{"compound": "clean tungsten (110) surface", "system": "reaction Hf(NEtMe)4 → C12H31HfN4* + H* (by C-H scission; Hf(NEtMe)4 = tetrakis(ethylmethylamido)hafnium) at a full inhibitor layer of 3-hexyne (bound by hexyne → C6H9* + ½ H2; 3.4 per nm²), 1.48 nm² cell, gas at 10 Pa", "method": "transition-state theory on rev-vdW-DF2//r2SCAN+rVV10", "remark": "not checked against measurements; with estimated vibrations", "Arrhenius activation energy of the reaction from the adsorbed state at 250 °C [eV]": 1.97, "log k (base 10, k in s⁻¹) for the surface reaction from the adsorbed state at 250 °C": -9.5, "log10 of the rate constant of the reverse reaction in s⁻¹ at 250 °C": 5.8, "log10 of the reactive sticking probability at 250 °C": -24.1}
{"compound": "amorphous SiO2 surface with an OH density of 4.1 nm⁻²", "system": "reaction O-H* + MoCl5 → O-MoCl4* + HCl at a full inhibitor layer of 1,3-dimethylimidazol-2-ylidene (bound by IMe + H* → C5H9N2*; 0.7 per nm²), 1.45 nm² cell, gas at 10 Pa", "method": "transition-state theory on r2SCAN+rVV10", "remark": "not checked against measurements; one patch of a glass that a learned potential made; the slab has a lower form; with estimated vibrations", "Arrhenius activation energy of the reaction from the adsorbed state at 400 °C [eV]": 2.01, "log10(A / s⁻¹) for the reaction from the adsorbed state at 400 °C": 13.2, "log k (base 10, k in s⁻¹) for the surface reaction from the adsorbed state at 400 °C": -1.8, "log10 of the rate constant of the reverse reaction in s⁻¹ at 400 °C": 10.1, "log10 of the reactive sticking probability at 400 °C": -3.1}
{"compound": "bare Ru(0001)", "system": "reaction Hf(NMe2)4 → C8H23HfN4* + H* (by C-H scission; Hf(NMe2)4 = tetrakis(dimethylamido)hafnium) at a full inhibitor layer of methoxytrimethylsilane (bound by SiMe3(OMe) → SiC4H11O* + ½ H2; 2.5 per nm²), 1.57 nm² cell, gas at 10 Pa", "method": "transition-state theory on optB88-vdW//r2SCAN+rVV10", "remark": "not checked against measurements; with estimated vibrations", "Arrhenius activation energy of the reaction from the adsorbed state at 250 °C [eV]": 0.81, "log k (base 10, k in s⁻¹) for the surface reaction from the adsorbed state at 250 °C": 0.8, "log10 of the rate constant of the reverse reaction in s⁻¹ at 250 °C": 9.0, "log10 of the reactive sticking probability at 250 °C": -10.8}
{"compound": "Cu2O(100) with 5.6 bridging OH per nm² (a model of copper's native oxide)", "system": "reaction O-H* + Hf(NMe2)4 → O-Hf(NMe2)3* + HNMe2 (Hf(NMe2)4 = tetrakis(dimethylamido)hafnium) at a full inhibitor layer of 3-hexyne (bound by hexyne + H* → C6H11*; 2.8 per nm²), 1.43 nm² cell, gas at 10 Pa", "method": "transition-state theory on rev-vdW-DF2//r2SCAN+rVV10", "remark": "not checked against measurements; with estimated vibrations", "Arrhenius activation energy of the reaction from the adsorbed state at 250 °C [eV]": 2.14, "log k (base 10, k in s⁻¹) for the surface reaction from the adsorbed state at 250 °C": -10.7, "log10 of the rate constant of the reverse reaction in s⁻¹ at 250 °C": 13.0, "log10 of the reactive sticking probability at 250 °C": -26.1}
{"compound": "clean copper (111) surface", "system": "reaction RuO4 → RuO3* + O* at a full inhibitor layer of ethanethiol (bound by EtSH → C2H5S* + ½ H2; 6.1 per nm²), less one molecule per cell,, 1.48 nm² cell, gas at 10 Pa", "method": "transition-state theory on optB88-vdW//r2SCAN+rVV10", "remark": "not checked against measurements; from a constrained structure, not a true saddle; with estimated vibrations", "Arrhenius activation energy of the reaction from the adsorbed state at 250 °C [eV]": 0.92, "log k (base 10, k in s⁻¹) for the surface reaction from the adsorbed state at 250 °C": 4.4, "log10 of the rate constant of the reverse reaction in s⁻¹ at 250 °C": 11.6, "log₁₀ of the forward reaction rate per surface site (s⁻¹) at 250 °C, back reaction ignored": 4.0}
{"compound": "amorphous HfO2 surface with an OH density of 6.7 nm⁻²", "system": "reaction O-H* + HfCl4 → O-HfCl3* + HCl at a full inhibitor layer of butanethiol (bound by BuSH + OH* → C4H9S* + H2O; 3.3 per nm²), less one molecule per cell,, 1.19 nm² cell, gas at 10 Pa", "method": "transition-state theory on HSE06-D3(BJ)//r2SCAN+rVV10", "remark": "not checked against measurements; an unconfirmed saddle; one patch of a glass that a learned potential made; with estimated vibrations", "Arrhenius activation energy of the reaction from the adsorbed state at 250 °C [eV]": 0.91, "log k (base 10, k in s⁻¹) for the surface reaction from the adsorbed state at 250 °C": 4.4, "log10 of the rate constant of the reverse reaction in s⁻¹ at 250 °C": 8.9, "log10 of the reactive sticking probability at 250 °C": 0.0}
{"compound": "NH2/NH-terminated amorphous Si3N4 (4.3 NH2/nm², 4.3 NH/nm²)", "system": "reaction [C6H4N3]* + Mo(CO)6 → [C6H4N3]Mo(CO)5* + CO at a full inhibitor layer of benzotriazole (bound by benzotriazole + NH2* → C6H4N3* + NH3; 3.4 per nm²), 1.16 nm² cell, gas at 10 Pa", "method": "transition-state theory on ωB97M-V//r2SCAN+rVV10", "remark": "not checked against measurements; its edge-sharing tetrahedra may be unusually reactive; one patch of a glass that a learned potential made; other bonds change too; the slab has a lower form; with estimated vibrations", "Arrhenius activation energy of the reaction from the adsorbed state at 250 °C [eV]": 1.62, "log k (base 10, k in s⁻¹) for the surface reaction from the adsorbed state at 250 °C": -3.3, "log10 of the rate constant of the reverse reaction in s⁻¹ at 250 °C": 7.1, "log10 of the reactive sticking probability at 250 °C": -14.1}
{"compound": "clean TiN(100)", "system": "reaction BuNH2 → C4H10N* + H* (by C-H scission, on the surface's metal atoms; BuNH2 = butylamine), 1.16 nm² cell, gas at 10 Pa", "method": "transition-state theory on r2SCAN+rVV10", "remark": "this method missed its lab check on sticking probabilities", "Arrhenius activation energy of the reaction from the adsorbed state at 250 °C [eV]": 1.59, "log10(A / s⁻¹) for the reaction from the adsorbed state at 250 °C": 12.3, "log k (base 10, k in s⁻¹) for the surface reaction from the adsorbed state at 250 °C": -3.0, "log10 of the rate constant of the reverse reaction in s⁻¹ at 250 °C": 2.3, "log10 of the reactive sticking probability at 250 °C": -9.0}
{"compound": "H-passivated Si(100)-2×1 with each dimer atom bonded to one H", "system": "reaction [C4H9O3P]H* + HfCl4 → [C4H9O3P]HfCl3* + HCl at a full inhibitor layer of butylphosphonic acid (bound by BuPO3H2 + H* → PC4H10O3* + H2; 5.1 per nm²), 1.18 nm² cell, gas at 10 Pa", "method": "transition-state theory on r2SCAN+rVV10", "remark": "not checked against measurements; from a constrained structure, not a true saddle; the products lie above the transition state; with estimated vibrations", "Arrhenius activation energy of the reaction from the adsorbed state at 250 °C [eV]": 1.87, "log10(A / s⁻¹) for the reaction from the adsorbed state at 250 °C": 12.2, "log k (base 10, k in s⁻¹) for the surface reaction from the adsorbed state at 250 °C": -5.8, "log10 of the reactive sticking probability at 250 °C": -21.0}
{"compound": "amorphous Al2O3 surface with an OH density of 7.2 nm⁻²", "system": "reaction O-H* + SiMe3(NEt2) → O-SiMe3* + HNEt2 (SiMe3(NEt2) = (diethylamino)trimethylsilane), 1.11 nm² cell, gas at 10 Pa", "method": "transition-state theory on optB88-vdW//r2SCAN+rVV10", "remark": "r2SCAN+rVV10 missed its lab check on sticking probabilities; one patch of a glass that a learned potential made; the slab has a lower form", "Arrhenius activation energy of the reaction from the adsorbed state at 250 °C [eV]": 0.97, "log k (base 10, k in s⁻¹) for the surface reaction from the adsorbed state at 250 °C": 1.7, "log10 of the rate constant of the reverse reaction in s⁻¹ at 250 °C": -2.2, "log10 of the reactive sticking probability at 250 °C": -5.9}